HgGaTe2 [R-3m], in the unit cell of InGaTe2 by RPBE (remark: doubtful) -> electronic DOS in a window of about ±0.2 eV centered on the Fermi energy 0.217 states/eV per atom